{"compound": "trigonal MgAg", "space_group": "P3m1", "method": "SevenNet-0 (machine-learned potential)", "remark": "without LO-TO splitting", "highest Γ-point phonon frequency [cm-1]": 253}
{"compound": "rhombohedral CaAl2ZrO6", "space_group": "R32", "method": "rigid-ion Morse (force field)", "remark": "without LO-TO splitting", "highest Γ-point phonon frequency [cm-1]": 931}
{"compound": "rhombohedral CdGeO3", "space_group": "R-3c", "system": "+2% (0001) biaxial strain, out-of-plane dimension fixed", "method": "PBEsol", "remark": "without LO-TO splitting", "highest Γ-point phonon frequency [cm-1]": 664}
{"compound": "hexagonal Mn3Fe3Si2", "space_group": "P-6m2", "method": "PET-OMat-S (machine-learned potential)", "remark": "without LO-TO splitting", "highest Γ-point phonon frequency [cm-1]": 370}